Calculated properties

SrAg4P2 (R-3m) by PET-OMat-S (machine-learned potential) → minimum optical phonon frequency ω_min at the Γ point (imaginary modes negative) 44.54 1/cm
Ca2SnGeS4 (P2/m), using the Ca2SnGeSe4 cell parameters by HSE → minimum optical phonon frequency ω_min at the Γ point (imaginary modes negative) -117.4 1/cm
K6O2S (P-31m), at 6 GPa by GGA-PBEsol → minimum optical phonon frequency ω_min at the Γ point (imaginary modes negative) -114.6 1/cm
Ca2OsO6 (P-3) by SevenNet-l3i5+D3(BJ) (machine-learned potential) → minimum optical phonon frequency ω_min at the Γ point (imaginary modes negative) 94.84 1/cm
SrCu2SiS3Se (P1) by PET-MAD-S 1.6 (machine-learned potential) → minimum optical phonon frequency ω_min at the Γ point (imaginary modes negative) 31.05 1/cm
MnSeF (P3m1), +0.75% [11-20]/[1-100] shear strain by r²SCAN+rVV10 → minimum optical phonon frequency ω_min at the Γ point (imaginary modes negative) 149.4 1/cm
MnBeZn2O4 (I-42m), uniaxially strained by -2.4% along [110] by r²SCAN → minimum optical phonon frequency ω_min at the Γ point (imaginary modes negative) 139.1 1/cm
HfTi3Cu2 (P4mm) by PET-OMat-S (machine-learned potential) → minimum optical phonon frequency ω_min at the Γ point (imaginary modes negative) 84.76 1/cm
AgGa3As2Te2 (P-4m2) by optB88-vdW → minimum optical phonon frequency ω_min at the Γ point (imaginary modes negative) -80.79 1/cm
MgCdZn3S5 (R3m), under biaxial strain of +2% in the (0001) plane by r²SCAN → minimum optical phonon frequency ω_min at the Γ point (imaginary modes negative) 36.44 1/cm, orientationally averaged electronic relative permittivity ε_r,∞ 5.077, directionally averaged long-wavelength refractive index 2.253, refractive index difference n_e − n_o -0.040
SnGe5 (P3m1), under 4.5 GPa pressure by GFN1-xTB (tight binding) → minimum optical phonon frequency ω_min at the Γ point (imaginary modes negative) 27.93 1/cm
La4O (Pm-3m), under biaxial strain of -1.6% in the (110) plane by r²SCAN → minimum optical phonon frequency ω_min at the Γ point (imaginary modes negative) 67.04 1/cm
GaAl3N3P (Cm), -3% biaxial strain in the (010) plane by GGA-PBEsol → minimum optical phonon frequency ω_min at the Γ point (imaginary modes negative) 132.8 1/cm
Au3AgZn4 (R-3m), under 5 GPa pressure by GGA-PBEsol → minimum optical phonon frequency ω_min at the Γ point (imaginary modes negative) 50.54 1/cm
SrAgIn2Ge (I4mm) by GGA-PBEsol → minimum optical phonon frequency ω_min at the Γ point (imaginary modes negative) 65.83 1/cm, phonon resistivity ρ_ph perpendicular to c at T = 300 K 11.89 μΩ-cm, 300 K lattice-scattering resistivity along c 58.38 μΩ-cm, dimensionless electron–phonon coupling λ_el-ph 0.269, electronic mean free path at T = 300 K 15.94 nm
Cs2HgPbSe4 (I-4) by DFT-LDA → minimum optical phonon frequency ω_min at the Γ point (imaginary modes negative) 17.21 1/cm
Cu2ZnGeTe4 (I-42m), -0.75% uniaxial strain along [100] by GGA-PBEsol → minimum optical phonon frequency ω_min at the Γ point (imaginary modes negative) 51.08 1/cm
Zr2Ru (P-3m1) by HSE → minimum optical phonon frequency ω_min at the Γ point (imaginary modes negative) 91.83 1/cm
NaInS2 (P3m1) by GGA-PBEsol → minimum optical phonon frequency ω_min at the Γ point (imaginary modes negative) 89.19 1/cm, orientationally averaged electronic relative permittivity ε_r,∞ 5.520, directionally averaged long-wavelength refractive index 2.350
BaAgSeF (P4/nmm) by r²SCAN → minimum optical phonon frequency ω_min at the Γ point (imaginary modes negative) 49.14 1/cm
Ca2Cu2Sn (Cmmm), using the Y2Cu2Sn cell parameters by PET-OMat-S (machine-learned potential) → minimum optical phonon frequency ω_min at the Γ point (imaginary modes negative) 87.83 1/cm
LaPbO2Br (I4mm), under biaxial strain of +2% in the (001) plane by GGA-PBEsol → minimum optical phonon frequency ω_min at the Γ point (imaginary modes negative) 58.00 1/cm, orientationally averaged electronic relative permittivity ε_r,∞ 5.203, directionally averaged long-wavelength refractive index 2.281, refractive index difference n_e − n_o -0.122
MgC2 (P42/mnm), under biaxial strain of +1% in the (001) plane by DFT-LDA → minimum optical phonon frequency ω_min at the Γ point (imaginary modes negative) -105.4 1/cm, orientationally averaged electronic relative permittivity ε_r,∞ 4.315, directionally averaged long-wavelength refractive index 2.077, refractive index difference n_e − n_o -0.165
Y3Cu2Al (P4/mmm) by SevenNet-l3i5 (machine-learned potential) → minimum optical phonon frequency ω_min at the Γ point (imaginary modes negative) 53.43 1/cm